Q: What does r2SCAN+rVV10 give for C18H17ClFNOS (P21)?
A: The mean atoms-in-molecules (AIM) basin volume for C is 9.7 Å^3, the mean atoms-in-molecules (AIM) basin volume for H is 6.4 Å^3, the mean atoms-in-molecules (AIM) basin volume for O is 19.4 Å^3, the mean atoms-in-molecules (AIM) basin volume for N is 13.2 Å^3, the mean atoms-in-molecules (AIM) basin volume for S is 26.0 Å^3 and the mean atoms-in-molecules (AIM) basin volume for Cl is 28.3 Å^3.

Task: estimate the r2SCAN result for tetragonal Y-Pt-Ag compound Y₂Pt₂Ag (P4/mbm, No. 127).
Answer: mean atoms-in-molecules (AIM) basin volume for Y 14.7 Å^3, mean atoms-in-molecules (AIM) basin volume for Pt 26.9 Å^3 and mean atoms-in-molecules (AIM) basin volume for Ag 24.3 Å^3

Task: estimate the r2SCAN+rVV10 result for monoclinic strontium calcium lanthanum telluride Sr₃CaLa₂Te₆ (C2/m, No. 12).
Answer: mean atoms-in-molecules (AIM) basin volume for Sr 20.3 Å^3, mean atoms-in-molecules (AIM) basin volume for Ca 15.2 Å^3, mean atoms-in-molecules (AIM) basin volume for La 24.9 Å^3 and mean atoms-in-molecules (AIM) basin volume for Te 48.6 Å^3

Q: What does r2SCAN+rVV10 give for Cs4Ge3Br10 (I4/mmm)?
A: The mean atoms-in-molecules (AIM) basin volume for Cs is 39.2 Å^3, the mean atoms-in-molecules (AIM) basin volume for Ge is 16.8 Å^3 and the mean atoms-in-molecules (AIM) basin volume for Br is 37.8 Å^3.

Q: What does r2SCAN give for ScTi5N4 (C2/m)?
A: The mean atoms-in-molecules (AIM) basin volume for Sc is 8.2 Å^3, the mean atoms-in-molecules (AIM) basin volume for Ti is 12.1 Å^3 and the mean atoms-in-molecules (AIM) basin volume for N is 12.0 Å^3.

Q: What does r2SCAN+U give for orthorhombic Np₂ClF₆ (Immm, No. 71)?
A: The mean atoms-in-molecules (AIM) basin volume for Np is 16.6 Å^3, the mean atoms-in-molecules (AIM) basin volume for Cl is 28.2 Å^3 and the mean atoms-in-molecules (AIM) basin volume for F is 13.1 Å^3.

Q: What does r2SCAN give for wadeite-type SnK₂Si₃O₉?
A: The mean atoms-in-molecules (AIM) basin volume for K is 20.1 Å^3, the mean atoms-in-molecules (AIM) basin volume for Sn is 9.4 Å^3, the mean atoms-in-molecules (AIM) basin volume for Si is 2.8 Å^3 and the mean atoms-in-molecules (AIM) basin volume for O is 16.4 Å^3.

Q: What does r2SCAN give for monoclinic CaYbCN₂Cl₂ (Cm, No. 8)?
A: The mean atoms-in-molecules (AIM) basin volume for Ca is 13.0 Å^3, the mean atoms-in-molecules (AIM) basin volume for Yb is 15.9 Å^3, the mean atoms-in-molecules (AIM) basin volume for C is 6.0 Å^3, the mean atoms-in-molecules (AIM) basin volume for N is 16.7 Å^3 and the mean atoms-in-molecules (AIM) basin volume for Cl is 29.3 Å^3.